DFT results

Calculations on β-Sn3N4 with r2SCAN (remark: doubtful: it includes the strain energy of another functional's geometry) yield an E − E(P31c) of -3.58 meV atom⁻¹.
Calculations on Ge3N4 (space group I-43d) with PBE (remark: doubtful: it includes the strain energy of another functional's geometry) yield an E − E(P31c) of 63.65 meV atom⁻¹.
With PET-OMat-S+D3(BJ) (machine-learned potential), we obtain for willemite-II Si3N4 (space group I-43d) an E − E(P31c) of 71.42 meV atom⁻¹.